Q: What does r2SCAN meta-GGA give for Cu2 P2 Th1 (P-3m1, #164)?
A: The gap slope with pressure is -20.2 meV/GPa, the calculated gap slope with log volume is 2.37 eV, the calculated least direct gap slope with log volume is 2.08 eV and the hydrostatic bulk modulus is 117 GPa.

Q: What does r2SCAN+U give for CuNi2TeO6 (P1)?
A: The gap slope with pressure is -11.1 meV/GPa, the calculated gap slope with log volume is 1.85 eV, the calculated least direct gap slope with log volume is 1.46 eV, the log moment slope with log volume is 0.08 and the hydrostatic bulk modulus is 166 GPa.